Computed values

LDA gives Sn2Ge2Se2STe (Pm) (remark: doubtful: it includes the strain energy of another functional's geometry) an alloy formation enthalpy from the Pm parent compounds Sn<sub>2</sub>Ge<sub>2</sub>Se<sub>3</sub>Te and Sn<sub>2</sub>Ge<sub>2</sub>S<sub>3</sub>Te of 4.906 meV/atom.

LDA gives Sn<sub>2</sub>Ge<sub>2</sub>SeS<sub>2</sub>Te (Pm, #6) (remark: doubtful: it includes the strain energy of another functional's geometry) an alloy formation enthalpy from the Pm parent compounds Sn<sub>2</sub>Ge<sub>2</sub>Se<sub>3</sub>Te and Sn<sub>2</sub>Ge<sub>2</sub>S<sub>3</sub>Te of 9.818 meV/atom.